Simulation summary

hybrid DFT (HSE06) predicts that the F_i–Nb_Hf complex in m-hafnium(IV) oxide (charge -2, spin 1, about C1 symmetry, nucleus: Hf with 7 O at 2.03 to 2.35 Å and 1 F at 2.27 Å, 3.38 Å from the atom with the most spin) has a net spin within the atom's Voronoi cell of 0.005 electrons and an integrated d spin density inside the atomic PAW sphere of 0.005 electrons. hybrid DFT (HSE06) predicts that the Va_Si–As_Si complex in alpha-quartz silicon(IV) oxide (energetically preferred configuration in each charge state) (remark: depends on the cell's size; not checked against measurements) has a (0/+) charge transition level above the VBM of 2.56 eV, a pressure coefficient of the (+1/0) charge transition level with respect to the valence band edge of 96 meV/GPa and a linear pressure coefficient of E_CBM − ε(+1/0) of 9 meV/GPa.